Calculated properties

formula  space group  system  theory  remark  result  measured
titanium monosilicide  Cmmm  neutral boron interstitial defect, supercell of 32 atoms  optB88-vdW  -  density of states within about 0.4 eV of the Fermi level 0.577 states/eV per atom  -
fluorite-type titanium hydride  -  hydrogen-site nitrogen, 1 out of 16  PBE  -  density of states within about 0.4 eV of the Fermi level 0.405 states/eV per atom  -
MgCu2-type SrAl2  -  neutral strontium vacancy, supercell of 48 atoms  r2SCAN  doubtful: the average over energy may be far from the value at the Fermi level itself, and can even change the other way  density of states within about 0.4 eV of the Fermi level 0.506 states/eV per atom  -
CaCu5  P6/mmm  -  revPBE  -  density of states within about 0.4 eV of the Fermi level 0.394 states/eV per atom  -
FeIrAl2  Fm-3m  -  PBE  doubtful  density of states within about 0.4 eV of the Fermi level 0.613 states/eV per atom; spin polarisation near the Fermi level -31.62 %  -
alpha-ferric oxide  -  -  r2SCAN+rVV10  -  density of states within about 0.4 eV of the Fermi level 0.198 states/eV per atom; spin polarisation near the Fermi level -21.25 %; largest spin moment on one atom 4.185 μB  ordered moment = 5 μB (α, corundum, for Fe, approximate, neutron diffraction)
Ta2N  P-31m  neutral N vacancy (site 1 of 2), 27-atom cell  PBE  -  density of states within about 0.4 eV of the Fermi level 0.479 states/eV per atom  -
HfZr2NbN4  P-6m2  B substituting for N (next to 3 Nb and 3 Zr), 1 in 16  PBEsol  -  density of states within about 0.4 eV of the Fermi level 0.298 states/eV per atom  -
ZrPtGe2  Pmn21  neutral platinum on the germanium site (9-fold site), supercell of 32 atoms  PBE  -  density of states within about 0.4 eV of the Fermi level 0.388 states/eV per atom  -
Mo3Co3Ge2Si2  Pm  -  LDA  -  density of states within about 0.4 eV of the Fermi level 0.900 states/eV per atom  -
α-SnO  P4/nmm  -  rev-vdW-DF2  -  density of states within about 0.4 eV of the Fermi level 0.041 states/eV per atom  -
C14 YOs2  P63/mmc  Hf substituting for Y, 1 in 12  PBEsol  -  density of states within about 0.4 eV of the Fermi level 0.925 states/eV per atom  -
ZrHfSi2  P21/m  silicon-site indium (next to 3 Hf, 2 Si and 4 Zr), 1 out of 16  r2SCAN  -  density of states within about 0.4 eV of the Fermi level 0.285 states/eV per atom  -
TiTa2NbCo8  P3m1  neutral tantalum vacancy (next to 12 Co, 3 Nb and 1 Ti), supercell of 36 atoms  PBEsol  -  density of states within about 0.4 eV of the Fermi level 1.365 states/eV per atom; spin polarisation near the Fermi level -9.58 %; largest spin moment on one atom 0.647 μB  -
NbMoSe4  P-6m2  molybdenum-site indium, 1 out of 4  r2SCAN+D3(BJ)  -  density of states within about 0.4 eV of the Fermi level 0.646 states/eV per atom  -
WSiC2  P3m1  tungsten-site indium (site 2 of 2), 25% In-doped  SCAN  -  density of states within about 0.4 eV of the Fermi level 0.275 states/eV per atom  -